Calculated properties

Q: What does r2SCAN give for Sr2BN2(N3) (P2/m)?
A: The formation energy from the elements is -0.7 eV atom⁻¹.